Calculated properties

| Formula | Space group | System | Functional | Remark | Result | expt. |
|---|---|---|---|---|---|---|
| monoclinic Li₂Se₂SbPS₂ | Pm | - | PET-MAD-S 1.6 (machine-learned potential) | - | enthalpy of formation -0.7 eV atom⁻¹ | - |
| CoPt2Al5 | I4/mmm | - | r2SCAN | - | average volume per atom 14 A^3/atom | - |
| BaSrRu2O6 | Imm2 | - | HSE06 | - | calculated band gap 0.0 eV | - |
| orthorhombic Hf₂RuPt intermetallic | Pmmm | - | OFR2 | - | calculated band gap 0.0 eV | - |
| rhombohedral rhenium hexafluoride | R3̄ | P = 2 GPa | r2SCAN+D3(BJ) | - | maximum local spin moment 0.530 μ_B | - |
| cubic carbon ditelluride | Pa3̄ | - | rVV10 | - | mean density of states in a window of roughly ±0.4 eV centred on E_F 0.541 states/eV per atom; ΔE (vs. Ibam phase) 384.2 meV atom⁻¹ | - |
| monoclinic indium aluminum phosphide In₅AlP₆ | C2/m | - | r2SCAN | doubtful: this method may have relaxed the cell to another structure than the given one | average volume per atom 21 A^3/atom | - |
| monoclinic Ce₄IrSeS₂ | P2/m | - | MACE-MPA-0 (machine-learned potential) | - | bulk modulus 60 GPa | - |
| hexagonal barium molybdenum selenide BaMoSe₃ | P6₃/mmc | P = 4 GPa | HSE06 | - | total magnetic moment per atom 0.3 Bohr magnetons per atom | - |
| monoclinic yttrium niobium oxide Y₅Nb₂O₁₂ | C2/m | biaxial ε_∥ = +1%, (001) plane | r2SCAN | - | largest Y–ligand distance in the first coordination shell 2.445 angstrom; (001) out-of-plane strain -0.818 % | - |
| orthorhombic CaLaIrPt intermetallic | Amm2 | - | PBEsol | - | enthalpy of formation -0.7 eV atom⁻¹ | - |
| orthorhombic chromium(II) chloride | Cmc2₁ | - | r2SCAN | not the ground state | maximum local spin moment 3.498 μ_B | CrCl2 (distorted rutile, Pnnm): ordered moment = 3.86 μB (for Cr) |
| monoclinic Pt₂CuAl intermetallic | P2/m | - | MACE-MPA-0 (machine-learned potential) | - | G_H 63.18 GPa; Young's modulus (Voigt–Reuss–Hill average) 170.3 GPa; Poisson's ratio ν_H in the Hill approximation 0.347; polycrystalline longitudinal sound velocity 4.428 km s⁻¹; transverse acoustic velocity v_T in polycrystalline form 2.141 km s⁻¹; Debye temperature (elastic) 294.0 K | - |
| triclinic ordered HgTe₀.₅S₀.₅ | P1 | - | PBEsol | - | cell parameter a 4.395 angstrom; b-axis length 7.486 angstrom; unit cell dimension c 10.61 angstrom; crystallographic density D_x 8.693 g cm⁻³; mean nearest-neighbour (NN) spacing 2.543 angstrom; minimum distance from Hg to its nearest neighbors 2.418 angstrom | - |
| monoclinic scandium tantalate | P2₁ | - | PBEsol | - | calculated band gap 3.2 eV | - |
| cubic rubidium silver nickel fluoride Rb₂AgNiF₆ | Fm3̄m | - | PBEsol | - | mean density of states in a window of roughly ±0.2 eV centred on E_F 0.169 states/eV per atom; spin polarization near E_F 99.93 %; maximum local spin moment 0.949 μ_B | - |